First-principles data

1. LiZnIn3Bi4 (space group P3m1), (01-12) surface: r2SCAN+rVV10 surface formation energy 0.36 J/m2
2. MgB12H9 (space group C2/m), (111) surface: r²SCAN (remark: perhaps lowered by a distortion) surface formation energy 0.72 J/m2
3. K3Sr5Nb4V4O24 (space group C2, monoclinic), (11-1) facet: r²SCAN surface formation energy 0.96 J/m2
4. CrIr2MoO10 (space group P1, triclinic), (110) facet: r²SCAN surface formation energy 0.82 J/m2
5. FeMoF6 (space group Pmn21, orthorhombic), (101) facet: r2SCAN+U surface formation energy 0.60 J/m2
6. NdTh2Sb3Te (space group Cc, monoclinic), (13-1) facet: r2SCAN+rVV10 (remark: may be polar) surface formation energy 1.05 J/m2
7. TiNiGe (space group Pnma), (013) surface, no spin: r²SCAN surface formation energy 2.08 J/m2
8. BaCoPd4 (space group P-6m2, hexagonal), (11-21) facet: GGA-PBEsol surface formation energy 1.30 J/m2
9. La3Mg4Sb5O21 (space group C2, monoclinic), (100) facet: r2SCAN+U surface formation energy 1.21 J/m2
10. K4AgTeS2 (space group C2, monoclinic), (11-2) facet: r²SCAN surface formation energy 0.22 J/m2
11. Ni2FeSbO6 (space group Pna21), (110) surface: r2SCAN+U surface formation energy 1.37 J/m2
12. Cr5B3 (space group I4/mcm, tetragonal), (213) facet, spin-restricted: r²SCAN surface formation energy 3.45 J/m2
13. YOsAl (space group Imma), (100) surface: r²SCAN surface formation energy 1.58 J/m2
14. Cs2HgP (space group R-3m), (10-14) surface: r2SCAN+rVV10 surface formation energy 0.28 J/m2
15. MoSi (space group P4/nmm, tetragonal), (001) facet: r²SCAN surface formation energy 2.27 J/m2
16. Gd3InO6 (space group R-3, rhombohedral), (11-23) facet: r²SCAN surface formation energy 1.24 J/m2
17. Co6PdPt (space group Fm-3m, cubic), (110) facet: GGA-PBEsol surface formation energy 2.56 J/m2
18. Zn3RuO4 (space group I4/mmm, tetragonal), (213) facet: r²SCAN surface formation energy 1.06 J/m2
19. TiW2Fe (space group Fm-3m, cubic), (311) facet: r²SCAN surface formation energy 2.66 J/m2
20. CsRbCu4F12 (space group Pmn21, orthorhombic), (110) facet: r2SCAN+rVV10 surface formation energy 0.63 J/m2
21. Ta5Re2Os8Al5 (space group I4/m, tetragonal), (301) facet: r²SCAN surface formation energy 3.46 J/m2
22. K2Na7Sb3 (space group I4/mmm, tetragonal), (103) facet: r²SCAN (remark: may be polar) surface formation energy 0.44 J/m2
23. YFe3Si2 (space group P6/mmm, hexagonal), (30-31) facet: r²SCAN surface formation energy 2.00 J/m2
24. Nb2Mn (space group P42/mnm), (110) surface: r²SCAN surface formation energy 2.45 J/m2